First-principles data

cubic gallium antimonide, beryllium–vacancy defect pair (BeGa–VGa) | HSE06 hybrid DFT (remark: Be_Ga–v_Ga can rearrange into a lower defect; another spin is within 0.1 eV) | total magnetic moment in charge state -1 1 μB
CsRhTeO₆ in P312 | r2SCAN + spin-orbit coupling | Rh orbital moment for magnetization along the c axis 0.007 μB | O orbital moment for magnetization along the c axis 0.006 μB | m_orb(Rh) for M ∥ a 0.049 μB | m_orb(O) for M ∥ a 0.005 μB
Ba2ScRhO6 in Fm-3m | r2SCAN meta-GGA | spin-wave exchange stiffness D 383 meV Å² | magnetic exchange stiffness (Aex) 2.3 pJ/m
Nb2Ir2InBi in I-42d | r2SCAN meta-GGA | iridium electric field gradient (Vzz) -12.0 ×10²¹ V/m² | ηQ(Ir) 0.90
pyrochlore lanthanum stannate (100)/tetragonal tribarium silicate (001) heterostructure | r2SCAN+rVV10 with HSE06 band edges | valence band offset ΔEv (positive if lower in Ba₃SiO₅) -0.54 eV | conduction band offset ΔEc (positive if lower in Ba₃SiO₅) -1.03 eV
La₂MnPd₉ in P4/mmm | r2SCAN + spin-orbit coupling | Mn orbital moment for magnetization along the c axis 0.016 μB | m_orb(Mn) for M ∥ a 0.015 μB
HgSb₂ in I4₁/amd | r2SCAN+rVV10 | mercury electric field gradient (Vzz) 11.3 ×10²¹ V/m² | ηQ(Hg) 0.00 | Hg quadrupolar coupling constant CQ (absolute value) 106 MHz | highest-frequency Hg NQR line 52.9 MHz
K6HgBr8 in R-3 | r2SCAN+rVV10 | mercury electric field gradient (Vzz) -0.39 ×10²¹ V/m² | ηQ(Hg) 0.00
Ba₂BiScO₆ in Fm3̄m, holes | HSE06 + spin-orbit coupling | Seebeck coefficient at 900 K and a carrier concentration of 1e+18 cm⁻³ 859 μV K⁻¹ | Seebeck coefficient at 900 K and a carrier concentration of 1e+19 cm⁻³ 660 μV K⁻¹ | Seebeck coefficient at 900 K and a carrier concentration of 1e+20 cm⁻³ 462 μV K⁻¹ | Seebeck coefficient at 900 K and a carrier concentration of 1e+21 cm⁻³ 266 μV K⁻¹
ScRu₂SiC in Cmcm | r2SCAN meta-GGA | E_hull 49 meV atom⁻¹
KIrZnH₆ in P312, 193Ir Mössbauer spectrum | r2SCAN meta-GGA | iridium quadrupole splitting Δ 0.56 mm/s | iridium electric field gradient (Vzz) 3.62 ×10²¹ V/m² | ηQ(Ir) 0.00
AuIn4S3 in Pmmn | r2SCAN+rVV10 | gold electric field gradient (Vzz) 21.7 ×10²¹ V/m² | ηQ(Au) 0.85 | Au quadrupolar coupling constant CQ (absolute value) 287 MHz | highest-frequency Au NQR line 160 MHz